DFT results

surface-bound Hf(CH3O)(CH3) on (210)-oriented HfSi (silicon termination, axial lengths b < c < a) | rev-vdW-DF2 | shortest bond from adsorbate Hf to surface Si 2.52 Å | shortest bond from adsorbate Hf to surface Hf 3.02 Å | shortest bond from adsorbate C to surface Hf 2.57 Å | shortest bond from adsorbate O to surface Hf 2.22 Å | Hf-C bond length within the adsorbate 2.27 Å | Hf-O bond length within the adsorbate 2.08 Å